First-principles data

The (001) surface of NbO2 [P21/c] (10.1 Å film) was studied in PBEsol, where its IP equals 4.66 eV.
Ti4WCo3 [#123] was studied in HSE06, where its volume per atom equals 13.6 A^3/atom.
TiRe3Pd10Cu2 [#47] was studied in SevenNet-l3i5 (machine-learned potential), where its G_Hill equals 51.01 GPa, its modulus of elasticity (Hill average) equals 140.4 GPa, its highest Gamma-point phonon wavenumber of the calculated cell equals 221.1 cm⁻¹, its ΔE_mix vs. I4/mmm Ti2Pd5Cu and I4/mmm Re2Pd5Cu equals -13.31 meV per atom, its Hill-averaged Poisson ratio equals 0.376 and its aggregate compressional wave velocity VP equals 4.530 km s⁻¹.
Within WC, AgAl [#221] is found to have a calculated E_gap of 0.00 eV.
A Mo dopant on a Sn site in rock-salt SnSe [#225] (1-in-16 replacement) was studied in r2SCAN (remark: doubtful), where its substitution energy equals 1.75 eV.
Within PET-OMAD-S (machine-learned potential), the neutral C interstitial in Nb11W5 [#221] (32-atom supercell, W-rich conditions) is found to have an E_form of -0.33 eV.
Within HSE06, PbBiSbO6 [#149] is found to have a bulk modulus K of 96 GPa.
A (100)-oriented film of Pt2Pd2Sn (film thickness ca. 9 Å, Miller indices {100} in the underlying tetragonal lattice, Cu substitution at the outermost Pd positions) was studied in HSE06, where its calculated E_gap equals 0.00 eV.
Neutral As on the Sb site in GaAlAsSb [#156] (pure-element reservoirs, 36-atom supercell) was studied in PBEsol, where its E_form equals -0.67 eV.
A Ta dopant on a Sc site in ScGaAl [#187] (1-in-12 replacement) was studied in PBEsol (remark: doubtful), where its substitution energy equals 1.68 eV.
FeCo4Ni8 [C2/m] was studied in r2SCAN, where its minimum distance between any two atoms equals 2.430 Å.
Fe2Al3 [#139] was studied in TPSS, where its density of states N(E) averaged over approximately EF ± 0.4 eV equals 0.891 states/eV per atom, its spin polarization P close to the Fermi level equals -13.53 % and its maximum spin magnetic moment on a single atom equals 0.113 μB.
Within HISS, InGaAlN3 [#186] is found to have a calculated widest DOS gap near the Fermi level EF of 2.872 eV and a calculated energy separation between the highest filled and lowest empty states of 2.872 eV.
Within r2SCAN, W2Mo4NbCrC8 [#8] is found to have a density of states N(E) averaged over approximately EF ± 0.4 eV of 0.311 states/eV per atom and a ΔE_mix vs. Imm2 WMo2CrC4 and Imm2 WMo2NbC4 of 3.631 meV per atom.
Within r2SCAN, a Se dopant on a Br site in Li5NBr2 [#71] (1-in-8 replacement) is found to have a total spin moment per cell of 1 μB and a maximum spin magnetic moment on a single atom of 0.365 μB.
Within GW (G0W0 from r²SCAN), CsHSe [#11] is found to have a calculated direct gap Eg,dir of 4.903 eV.